Calculated properties

Task: estimate the r2SCAN+rVV10 result for the reaction Hf(NMe2)4 → Hf(NMe2)3* + NMe2* (Hf(NMe2)4 = tetrakis(dimethylamido)hafnium) at a full inhibitor layer of hexafluoroacetylacetone (enol) (bound by Hhfac → C5HO2F6* + ½ H2; 2.7 per nm²), less one molecule per cell, on bare Cu(111) (1.48 nm² cell) (remark: the inhibitors move aside, over an unknown barrier).
Answer: reacting Hf-N distance at the transition state 3.41 Å, reacting Hf-Cu distance at the transition state 3.09 Å and reacting N-Cu distance at the transition state 3.03 Å

Q: What does r2SCAN+rVV10 give for the reaction [C3H8N]* + HfCp(NMe2)3 → NMe2* + [C3H8N]Hf(C5H5)(NMe2)2* (HfCp(NMe2)3 = (cyclopentadienyl)tris(dimethylamido)hafnium) at a full inhibitor layer of trimethylamine (bound by NMe3 → C3H8N* + ½ H2; 3.4 per nm²), less one molecule per cell, on W(110) (clean surface) (cell footprint 1.48 nm²)?
A: The reacting Hf-N distance at the transition state (shorter of two) is 2.54 Å, the reacting Hf-N distance at the transition state (longer of two) is 3.30 Å and the reacting N-W distance at the transition state is 2.10 Å.